Computed values

a free-standing (110) film of 6 cation layers cut from tetragonal (P42/nmc) ZrO2, indexed on a 3.6 × 3.6 × 5.2 Å cell, with 1 × (O replaced by NH) on each face per 26 Å² cell / one-shot HSE06 on r2SCAN+rVV10 orbitals and geometries (remark: not checked against measurements; it may have no barrier to the lower form; sensitive to the arrangement of H; only metastable; the k-mesh can miss a band edge) / electron affinity (from the bulk band edge, mean of both faces): 2.06 eV
polar o-phase (Pca21) Hf0.5Zr0.5O2 (111) film with 5 layers of metal ions and vacuum on both sides, polar axis c, Hf and Zr in alternate planes, at +3% biaxial strain, with 1 × (OH⁻ added on the positive face and H⁺ added on the negative face) per 48 Å² cell / r2SCAN+rVV10 (remark: not checked against measurements; sensitive to the arrangement of H; the k-mesh can miss a band edge) / electron affinity (from the bulk band edge, polarization's positive face): 2.66 eV / electron affinity (from the bulk band edge, polarization's negative face): 1.73 eV